First-principles data

Calculations on C10H20I8S4 (P-1) with r²SCAN+rVV10 yield a hole mass 9° off [10−1] of 1.0 m0, a hole effective mass at 25° from the normal to the ac plane of 3.8 m0 and a hole mass 16° off [111] of 33 m0.
With r²SCAN+rVV10, we obtain for potassium scandium plutonium sulfide (K2ScPuS4) (#10) a hole mass 2° off the a-axis of 11 m0 and a m*h,b of 29 m0.
With r²SCAN, we obtain for lutetium bismuth oxide (LuBiO4) (#14) a m*h,b of 1.9 m0, a mh* (6° from c*) of 9.1 m0 and a hole mass 6° off the a-axis of 17 m0.
With r²SCAN+U, we obtain for manganese indium tantalum oxide (MnInTaO6) (#102) an in-plane (ab) hole effective mass of 1.8 m0 and a c-axis hole effective mass of 2.2 m0.
Calculations on ZnBe2Se3 (Cc) with r²SCAN yield a mh* (5° from c*) of 0.37 m0, a hole mass 5° off the a-axis of 0.85 m0 and a m*h,b of 1.1 m0.
With r²SCAN+rVV10, we obtain for Cs(C2HO4)(C2H2O4)·2H2O (#2) a hole mass 6° off [01−1] of 9.4 m0 and a hole mass 22° off [111] of 35 m0.
With r²SCAN, we obtain for BaSbF7 (P-1) an a-axis hole mass mh,a of 1.1 m0.
With r²SCAN, we obtain for Li2PdTeO6 (Pnn2) a m*h,b of 2.5 m0, an a-axis hole mass mh,a of 12 m0 and a c-axis hole effective mass of 18 m0.
With r²SCAN+U, we obtain for barium actinium manganese oxide (Ba2Ac2Mn4O11) (#65) an a-axis hole mass mh,a of 0.28 m0 and a c-axis hole effective mass of 4.8 m0.
Calculations on C10H11CdNO8 (#2) with r²SCAN+rVV10 yield a hole effective mass mh* at 18° from [001] of 8.0 m0 and a hole mass 11° off [1−10] of 32 m0.
Calculations on U3F12·H2O (#8) with r²SCAN+U yield an effective hole mass along a direction tilted 7° from the normal to the b–c plane of 32 m0.
With r²SCAN+rVV10, we obtain for silver mercury uranium sulfide (Ag2Hg3US6) (#12) a hole mass 11° off [101] of 0.66 m0, a m*h,b of 1.2 m0 and a hole mass 15° off [10−1] of 5.2 m0.